Sc4Rh2CoPd in R-3m, No. 166 | PET-OMat-S (machine-learned potential) | bulk modulus B0 121 GPa